- silicon, iron–aluminum defect pair (Fe$_{\mathrm{i}}$–Al$_{\mathrm{Si}}$), charge 0, spin 3/2, about Cs symmetry, nucleus: Si with 4 Si at 2.32 to 2.39 Å and 1 Fe at 2.50 Å, 2.5 Å from the atom with the most spin: r2SCAN on HSE06 geometries net unpaired spin inside the atomic Voronoi polyhedron 0.016 electrons